{"formula": "amorphous SiO2 surface with an OH density of 4.1 nm⁻²", "case": "HfCl4 adsorbed on a full inhibitor layer of bis(dimethylamino)dimethylsilane (bound by SiMe2(NMe2)2 + H* → SiC4H12N* + C2H7N; 2.1 per nm²), less one molecule per cell,, lateral cell area: 1.45 nm²", "xc": "r2SCAN+rVV10", "remark": "one patch of a glass that a learned potential made; the reference layer relaxed to a lower form; the slab has a lower form", "minimum interatomic distance between Cl of the adsorbed molecule and H of the substrate surface [Å]": 2.46, "nearest-neighbour distance from the molecule's Hf to inhibitor N [Å]": 2.49, "minimum interatomic distance between Hf of the adsorbed molecule and O of the substrate surface [Å]": 2.26, "precursor Hf height relative to the top of the undisturbed layer (highest heavy atom) [Å]": -0.7, "Bader charge of the adsorbate [e]": -0.10}
{"formula": "gas-phase dissociation benzotriazole⁺ → C6H4N3 (SMILES c1ccc2c(c1)[N]N=N2) + H⁺", "xc": "ωB97M-V//ωB97X-D3(BJ)", "remark": "not checked against measurements", "dissociation energy D_0 [eV]": 9.14}
{"formula": "the aqueous conversion of [Co(C3H4N2)(OH)(H2O)4]²⁺ (octahedral, singlet, ligand bound by 1 ring N, protonated at ring N) to [Co(C3H3N2)(H2O)5]²⁺ (octahedral, quintet, ligand bound by 1 ring N)", "case": "balanced by liquid water; ligand, in any protonation state: pyrazole", "xc": "LC-ωPBE-D3(BJ)/SMD//B3LYP-D4 with no outer waters", "remark": "not checked against measurements", "standard free energy change ΔG° at 25 °C [kJ mol⁻¹]": 24.5}
{"formula": "a single Cu adatom on Ru(0001) with a quarter monolayer of N", "xc": "transition-state theory on PBEsol", "remark": "not checked against measurements; the added element's arrangement is assumed; only a scale, as the barrier is under 3 kT", "rate constant k_hop(400 °C) per path, easiest direction [s⁻¹]": 1.5e+11}
{"formula": "Σ3 (55-1)/(117)[1-10] asymmetric tilt grain boundary in fcc Ir", "xc": "PBEsol + Landauer transport", "remark": "the same calculation in r2SCAN missed its lab check", "resistance–area product (RA) [fΩ m²]": 0.430, "⟨R⟩ for electrons impinging from the (55-1) grain [%]": 46.3, "⟨R⟩ for electrons impinging from the (117) grain [%]": 46.9, "Landauer conductance per unit area [×10¹⁵ S/m²]": 1.082}
{"formula": "amorphous 2:1:1 indium-gallium-zinc oxide", "case": "In atom (bonded to 6 O; to 5 O without the defect; 3.17 Å from the defect) at interstitial H (charge -1; as a hydroxyl; nearest metals In at 2.7 Å, In at 2.8 Å, In at 2.9 Å, Ga at 2.9 Å and Ga at 2.9 Å)", "xc": "HSE06 on r2SCAN geometries", "remark": "such values missed their lab check, which had only other elements; a learned potential made the glass; metals trap two of the electrons, and in HSE06 such forms are almost never as stable as charge +1; includes a lasting rearrangement of the glass", "¹¹⁵In quadrupolar coupling constant C_Q [MHz]": -96}
{"formula": "dissociative ionization of gaseous MgI(NH2) by electron impact to give MgI + NH2⁺ + 2 e⁻", "xc": "B2GP-PLYP-D3(BJ)//ωB97X-D3(BJ)", "remark": "not checked against measurements", "thermochemical threshold at 0 K [eV]": 14.52}
{"formula": "BPSG with an atomic ratio B:P:Si = 3:2:14 (modeled as Si28B6P4O75)", "case": "reaction P-O + NH3 → P-NH2 + H-O of one molecule with one P-O bond, at one 1.58 Å bond picked for a low transition state and for a low product, with the attacked P bonded to 4 O, and the leaving O to 1 P and 1 Si at an angle of 122° to the bond", "xc": "r2SCAN+rVV10", "remark": "not checked against measurements; the glass is a bond-switching model; other bonds change too", "pre-reactive complex energy relative to the separated reactants (free molecule and empty glass) [eV]": -0.98}
{"formula": "Pt", "sg": "Fm-3m", "case": "Pd_Pt at the (111) intrinsic stacking fault", "xc": "RPBE on r2SCAN geometries", "remark": "not checked against measurements", "segregation energy at the site closest to the fault plane (negative = bound) [eV]": -0.013, "minimum segregation energy among sites near the fault, negative if attractive [eV]": -0.014}
{"formula": "Cu substituted at the Ti position in non-crystalline TiB2", "case": "mean value over the sites sampled", "xc": "DFT-r2SCAN", "remark": "not checked against measurements; a learned potential made the glass; some hops differ from the host atom's; sites were chosen for an easy hop of the host's atom", "E_bind to an adjacent Ti vacancy (> 0 for attraction) [eV]": 0.02, "vacancy-hop activation energy relative to Ti self-diffusion (migration barrier difference minus binding energy) [eV]": -1.33}
{"formula": "reaction Ni(EtCp)2* → Ni(EtCp)* + (EtCp)* on Al/Ni-terminated NiAl(110)", "xc": "harmonic transition-state theory on optB88-vdW//rev-vdW-DF2", "remark": "the same calculation in rev-vdW-DF2 missed its lab check on barriers; the saddle is mainly another motion than the bond's breaking", "log₁₀ of the forward rate constant k_f (s⁻¹) at 200 °C": 5.4, "log₁₀ of the forward rate constant k_f (s⁻¹) at 300 °C": 6.7, "log₁₀ of the forward rate constant k_f (s⁻¹) at 400 °C": 7.6, "log10 of the backward rate constant in site⁻¹ s⁻¹ at 300 °C and unit coverages": -6.2, "reactive sticking coefficient at 300 °C (log10)": -2.7}
{"formula": "gaseous S(OMe)2", "case": "name: dimethoxosulfur", "xc": "B2GP-PLYP-D3(BJ)//ωB97X-D3(BJ)", "remark": "not checked against measurements", "vertical IP [eV]": 8.65, "adiabatic ionization energy (AIE) [eV]": 8.06, "adiabatic electron affinity E_ea [eV]": 0.14, "vertical detachment energy (VDE) of the anion [eV]": 2.38}
{"formula": "Si0.5Ge0.5(100)-(2×1) with the dangling bond of every dimer atom saturated by one H", "case": "surface Ge atom (bonded to 2 H and 2 Ge; 0.1 Å above the adsorbate-free surface's top heavy atom) beside reacted H2O2 (split into 2 × OH (on Si)), θ = 0.82 nm⁻²", "xc": "r2SCAN on r2SCAN+rVV10 geometries", "remark": "one random arrangement of the alloy; other products may be lower", "Q_Bader of Ge (ground state) [e]": 0.57, "Bader charge on Ge in the core-hole state, including the charge of the hole [e]": 0.39}
{"formula": "SiO2 layer on a Si(110) substrate", "case": "interface-1", "xc": "DFT-r2SCAN", "remark": "one small model of the interface; the same calculation in HSE06 missed its lab check", "valence band offset, E_VBM(Si) − E_VBM(a-SiO2) [eV]": 2.95, "conduction band offset (CBO) of amorphous SiO2 relative to Si, positive if the amorphous SiO2 CBM is higher [eV]": 2.66}
{"formula": "reaction 1/2 [RhCl(PF3)2]2(g) + 3/2 Al(C2H5)3(g) → RhAl(s) + 1/2 Al(C2H5)Cl2(g) + 2 PF3(g) + 2 C2H4(g) + 2 C2H6(g)", "xc": "CCSD(T) with measured sublimation enthalpies and rev-vdW-DF2's formation energy of the solid", "ΔH_rxn(298 K) [eV]": -2.18}
{"formula": "Sc-substituted wurtzite AlN (8.33% cation-site substitution)", "case": "(0001) film, 0% biaxial strain, one Al44Sc4N48 SQS", "xc": "r2SCAN+rVV10", "remark": "not checked against measurements", "lattice constant a [Å]": 3.142, "c-axis lattice parameter [Å]": 4.987}
{"formula": "an isolated pair of neutral Se and La atoms", "case": "lowest electronic state found, positive if the La end is positive", "xc": "scalar-relativistic r2SCAN", "dipole moment at a separation of 1.3 Å [D]": 1.71, "dipole moment at a separation of 1.4 Å [D]": 2.20, "dipole moment at a separation of 1.5 Å [D]": 0.41, "dipole moment at a separation of 1.6 Å [D]": -0.70, "dipole moment at a separation of 1.8 Å [D]": 0.86, "dipole moment at a separation of 2 Å [D]": 2.59}
{"formula": "wurtzite ZnO", "sg": "P63mc", "case": "interstitial F", "xc": "DFT-r2SCAN", "nearest-neighbour F–Zn distance, charge state 0 [Å]": 1.95}
{"formula": "Al(CH3)F2/Mo(321) adsorption system", "xc": "detailed balance with unit sticking on RPBE//rev-vdW-DF2", "remark": "the same calculation in rev-vdW-DF2 missed its lab check on binding energies", "log10 k_des (s⁻¹) at 200 °C": 1.2, "log10 k_des (s⁻¹) at 300 °C": 4.0, "log10 k_des (s⁻¹) at 400 °C": 5.9}
{"formula": "CH3CCH/Rh(111) adsorption system", "xc": "optB88-vdW//rev-vdW-DF2", "remark": "the same calculation in rev-vdW-DF2 missed its lab check", "adsorption energy (negative values indicate binding) [eV]": -2.71, "formation energy referenced to gas-phase CH4 and H2 [eV]": 2.06}
{"formula": "polar Pca2₁ phase of Hf0.5Zr0.5O2 with 12.5 cat.% La and compensating vacancies on 3.12% of O sites", "case": "zero external stress, single Hf14Zr14La4O62 SQS cell, concerted ferroelectric switching by O migration across the cation layers via Pbcm", "xc": "HSE06 on r2SCAN+rVV10 geometries", "remark": "includes an atom's hop to another site", "calculated VBM–CBM gap (at the transition state) [eV]": 4.36}
{"formula": "Ru_Ni in NiSi(111) (Ni/Si-terminated, site depth 0.3 Å)", "case": "b < a < c setting", "xc": "RPBE on rescaled rev-vdW-DF2 geometries", "remark": "the same calculation in rev-vdW-DF2 missed its lab check on pure metals", "E_f(Ru_Ni) vs. solid Ru and FM bulk Ni [eV]": -0.10, "segregation energy ΔE_seg referenced to a like site 4.0 Å beneath the surface (negative values favour this site) [eV]": -0.10}
{"formula": "InGaZnO4", "sg": "P2/m", "case": "complex formed by a Zn antisite on the Ga site and a Zn antisite on the Ga site, Ga and Zn ordered in rows, charge 0, spin 1, about C2h symmetry, nucleus: O with 1 Ga at 1.88 Å and 3 Zn at 1.95 to 2.20 Å, 2.8 Å from the atom with the most spin, mean of 4 alike", "xc": "DFT-HSE06", "p contribution to the site's PAW-sphere spin magnetisation [electrons]": 0.028}
{"formula": "4H-SiC", "sg": "P63mc", "case": "C on Si's site next to interstitial H, 4H polytype, charge +1, on the Si site with 4 C at 1.88 to 1.89 Å, atom: C with 1 H at 1.09 Å and 3 Si at 1.85 to 1.86 Å, 1.1 Å from the defect", "xc": "PBEsol ΔSCF on r2SCAN geometries", "remark": "such values missed their lab check; it made C-H's shift too negative", "C 1s binding energy shift with respect to the corresponding site in the pristine bulk [eV]": 0.08, "C 1s core-level shift with respect to the site-averaged pristine bulk value [eV]": 0.06}